First-principles data

According to RPBE//rev-vdW-DF2, the elementary step SiF* + H* → HF* + Si* on tetragonal MoSi$_{2}$(112) with Si termination (remark: not checked against measurements; the surface itself rearranges) has a ΔE$_{rxn}$ (species adsorbed separately) of 1.27 eV.
At the harmonic transition-state theory on RPBE//rev-vdW-DF2 level, the reaction Al(C2H5)2(dmap)* → Al(C2H5)2* + dmap* on Al/Ni-terminated NiAl(110) (dmap: 1-dimethylamino-2-propoxide) shows a base-10 logarithm of the per-site reverse rate constant in s⁻¹ at 300 °C and unit coverages of 8.5 and a common logarithm of the reaction probability per molecule striking the surface from the gas at 300 °C of -13.4.
According to optB88-vdW//r2SCAN+rVV10, tetrakis(dimethylamido)hafnium adsorbed on a full inhibitor layer of 3-hexyne (bound by hexyne → C6H9* + ½ H2; 3.2 per nm²), less one molecule per cell, on bare Ru(0001) (1.57 nm² cell) (remark: not checked against measurements; a better pose may have been missed) has an adsorption energy of the intact molecule, negative when bound of -0.84 eV.
At the r²SCAN level, interstitial fluorine in trimolybdenum silicide in Pm-3n shows a ΔV$_{rel}$, 216-site supercell of 12.4 Å3, a separation between the defect atom and its nearest Si neighbour of 1.76 Å and a Bader charge of the F defect atom of -0.95 e.
At the DD-PBE0 on r2SCAN+rVV10 geometries level, a rock-salt MgO supercell with 8 of its 16 Mg atoms replaced by Be (lowest in energy of the arrangements tried, cell shape and volume relaxed, space group P1) (remark: not checked against measurements; the rock-salt cell is probably only metastable; the rock-salt cell is far from its ideal form) shows a theoretical bandgap of 7.73 eV.
According to r2SCAN+rVV10, indium-doped wurtzite AlN (33.3% of cation sites) ((0001)-oriented film at -1% biaxial strain, single Al$_{32}$In$_{16}$N$_{48}$ special quasirandom structure) has a cell volume normalized per cation site of 23.45 Å3, a ratio of the c to the a lattice parameter of 1.638, an average internal parameter u of 0.3767 and an in-plane film stress, averaged over the two in-plane directions (tensile > 0) of -4.0 GPa.
At the r²SCAN level, interstitial carbon in platinum dialuminide in Fm-3m (ground-state configuration, 1 Pt and 4 Al around C, matrix Pt forced out of lattice positions) shows a nearest C–Pt separation of 1.99 Å, a nearest C–Al separation of 2.05 Å and an off-centre distance of carbon from the closest ideal platinum site (vacated) of 1.16 Å.
At the optB88-vdW//rev-vdW-DF2 level, N(CH3)2 adsorbed on Al/Sc-terminated Al3Sc(111) (remark: the same calculation in rev-vdW-DF2 missed its lab check) shows a reaction energy to form it from the gases CH$_{4}$, NH$_{3}$ and H$_{2}$ of 1.00 eV.
According to r²SCAN, Y on Zn's site in wurtzite ZnO in P63mc (charge +1, atom: Zn with 4 O at 1.94 to 2.01 Å, 3.2 Å from the defect) has a ground-state partial charge on zinc from Bader analysis of 1.27 e and a Δq$_{Bader}$(Zn) relative to the pristine bulk of 0.00 e.
At the ωB97M-V//r2SCAN+rVV10 level, NH$_{3}$ on a-Si$_{3}$N$_{4}$ with 4.3 NH$_{2}$ and 4.3 NH per nm² (coverage 0.86 × 10¹⁴ cm⁻², molecular state) (remark: not checked against measurements; one small patch, and a learned potential made the glass; the surface is metastable, as it has a lower form) shows an adsorption energy, negative when adsorption is favourable of -0.54 eV.
At the PBE0-D3(BJ)/SMD//B3LYP-D4 level, the cleavage of the Ga–As bond by aqueous OH⁻ in the Ga(OH)$_{2}$(H$_{2}$O)-AsH$_{2}$ cluster model of GaAs (2 further explicit waters, etchant at 1 mol/L, an alternative to the lowest path found, hydrolysis) (remark: this method missed its lab check; the metal has fewer neighbors than in many solids, so may react far more easily than its film; the metal may hold too few waters; ωB97M-V's barriers on metals are below measured ones) shows a ΔG‡(25 °C, largest rise from reactants or any earlier minimum) of 114.7 kJ mol⁻¹.
At the PBEsol level, nickel monosilicide in Pmmn (a < b setting) (remark: not checked against measurements) shows a Sharvin conductance per unit area through the (111) plane of 0.562 ×10¹⁵ S/m² and a ballistic conductance per area, mean over all planes of 0.575 ×10¹⁵ S/m².
According to PBE0-D3(BJ)//ωB97X-D3(BJ), gaseous Mo(CO) (name: carbonylmolybdenum) has a spin-state electronic energy gap (septet minus quintet) of 0.27 eV.
At the PBEsol on HSE06 geometries level, Fe on Ga's site next to interstitial H in wurtzite GaN in P63mc (charge +1, spin 5/2, about C3v symmetry, nucleus: Ga with 4 N at 1.93 to 2.08 Å, 4.29 Å from the atom with the most spin) (remark: the isotropic part lacks core polarization) shows a gallium-69 contact hyperfine constant of 17.4 MHz and an axial hyperfine coupling constant b of ⁶⁹Ga (with A∥ = a + 2b) of 2.56 MHz.
According to r2SCAN+rVV10, Ag on Pd's site beside a vacancy of Se in free-standing monolayer PdSe2 (pentagonal) (remark: not checked against measurements) has a formation energy when neutral (from fcc Ag, fcc Pd and solid Se) of 2.71 eV.
According to r²SCAN, the Al adatom on Al/Ta-terminated D022 Al3Ta(112) (ideal bulk-truncated surface) (remark: not checked against measurements; uses lower magnetic states in which it wasn't relaxed) has a Vineyard prefactor for hopping across [11-1] of 3.1 THz and a magnitude of the imaginary mode frequency at the saddle point for the hop across [11-1] of 2.6 THz.
At the HSE06 ΔSCF on r2SCAN geometries level, an In atom (with a share of the trapped electrons; neighbours O at 2.13, 2.14 and 2.26 Å; nearest metal Zn at 2.57 Å; 2.4 Å from the defect) at interstitial H (charge -1; as a hydroxyl; nearest metals In at 2.4 Å, In at 2.5 Å, Ga at 2.6 Å, Zn at 2.7 Å and Zn at 2.8 Å) in amorphous In-Ga-Zn oxide (In:Ga:Zn = 3:1:2) (remark: not checked against measurements; a learned potential made the glass; metals trap two of the electrons, and in HSE06 such forms are almost never as stable as charge +1; without the cell's charged background, about 0.2 eV higher per unit of positive charge) shows an In 3d XPS binding energy shift vs. the mean over In atoms in the defect-free film of -0.26 eV.
At the PBEsol level, polar orthorhombic (Pca21) Hf$_{0.5}$Zr$_{0.5}$O$_{2}$ (film orientation (101), biaxial strain -2%, alloy model: one Hf$_{16}$Zr$_{16}$O$_{64}$ SQS, domain state: single, tensor axes: 1 = long axis, 3 = P direction from the fluorite reference) (remark: not checked against measurements) shows a C44 of 92 GPa, a C55 of 97 GPa and a C66 of 139 GPa.
At the LAK on r2SCAN geometries level, an O atom (bonded to 3 In and 2 Zn; 3.04 Å from the defect) at interstitial H (charge +1; as a hydroxyl; nearest metals In at 2.5 Å, In at 2.6 Å, In at 2.7 Å, In at 2.7 Å and In at 3.0 Å) in amorphous 5:1:3 indium-gallium-zinc oxide (remark: such values missed their lab check; a learned potential made the glass) shows a C_Q(¹⁷O) of 1.37 MHz.
According to PBEsol, lutetium-doped wurtzite GaN (16.7% of cation sites) ((0001) thin film, +2% epitaxial strain, one Ga$_{40}$Lu$_{8}$N$_{48}$ SQS supercell, lowest unconstrained path found for ferroelectric switching of 48 f.u.) (remark: not checked against measurements) has a ΔE$_{sw}$ (switching barrier) of 81.5 meV per formula unit.
According to r²SCAN, a Ga atom (neighbours O at 1.83, 1.83 and 1.84 Å; H at 1.64 Å; nearest metal Zn at 2.93 Å; 1.64 Å from the defect) at an O vacancy holding one H (charge +1; as H on metal; the missing O was bonded to 1 Ga and 3 Zn; nearest metals Ga at 1.8 Å, Zn at 2.1 Å, Zn at 2.3 Å, Zn at 2.8 Å and Zn at 2.9 Å) in InGaZnO$_{4}$ (amorphous, quench rate = 270 K/ps) (remark: such values missed their lab check; a learned potential made the glass; the sign means little, as η is near 1) has a C_Q (e²qQ/h) of ⁷¹Ga of 10.5 MHz and an electric-field-gradient (EFG) asymmetry η of 0.88.
At the r2SCAN+rVV10//rev-vdW-DF2 level, the reaction cyclo[CH(SiH2)CHCHCHCH]* → (Cp)* + SiH2* on Si-terminated NiSi2(111) (remark: not checked against measurements) shows a ΔE$_{rxn}$ (species adsorbed separately) of 0.48 eV.
At the HSE06 level, an O vacancy (charge +1; the missing O was bonded to 3 In and 1 Ga; nearest metals In at 1.9 Å, Ga at 2.2 Å, In at 2.7 Å, In at 3.4 Å and In at 3.6 Å) in amorphous 2:1:1 indium-gallium-zinc oxide (remark: not checked against measurements; a learned potential made the glass) shows an energy with respect to the mean of the two adjacent charge states (positive means this state is never stable) of 1.01 eV.
According to transition-state theory on optB88-vdW//r2SCAN+rVV10 (no better than guessing on published processes), the initial uptake of RuO4 after the inhibitor isopropanol (100 Pa; a full layer wherever it stays) on bare TiN(100) versus amorphous Si3N4 with 4.3 NH2 and 4.3 NH per nm² (precursor at 10 Pa) (remark: r2SCAN+rVV10 missed its lab check on sticking probabilities; first steps on ideal surfaces, not a film's selectivity; one patch of a glass that a learned potential made; the limits are for a further step that takes 1 s or no time; the slab has a lower form; this approach missed its lab check on selectivity; uptake on Si3N4 is rough; uptake on TiN(100) is rough) has a lower bound on log10 of the TiN(100):Si$_{3}$N$_{4}$ uptake-rate ratio at 350 °C of 6.7 and a log10 of the TiN(100)/Si$_{3}$N$_{4}$ uptake rate ratio, upper limit, at 350 °C of 8.4.